{"formula": "tetragonal TiAl3", "sg": "I4/mmm, tetragonal", "case": "P bound to the Ti vacancy, P with 3 Ti and 9 Al neighbors, one Al leaving its site to form the antisite Al_Ti", "xc": "RPBE on rescaled r2SCAN geometries", "remark": "not checked against measurements", "binding energy of interstitial phosphorus to the vacancy excluding ZPE (positive for attraction) [eV]": 2.15, "Eb(P–vacancy) for interstitial P (positive = bound, incl. r²SCAN ZPE) [eV]": 2.16}
{"formula": "tetragonal TiAlN2", "sg": "I4_1/amd, tetragonal", "case": "P bound to the N vacancy, P adjacent to 3 Al and 3 Ti", "xc": "RPBE on rescaled r2SCAN geometries", "remark": "not checked against measurements; the small cell strains the interstitial, raising its energy", "binding energy of interstitial phosphorus to the vacancy excluding ZPE (positive for attraction) [eV]": 5.62, "Eb(P–vacancy) for interstitial P (positive = bound, incl. r²SCAN ZPE) [eV]": 5.61}